Computed values

Q: What does PBE give for ThRu2B2 [Fddd]?
A: The magnetic moment is 0.00 μB/atom.

Task: estimate the r2SCAN result for Ti6FeSb [P42/mnm].
Answer: magnetic moment 0.00 μB/atom